Calculated properties

[DFT-r2SCAN] baddeleyite-type HfO2, Ru(i) center: Q_Bader(Ru), q = -2 = -0.40 e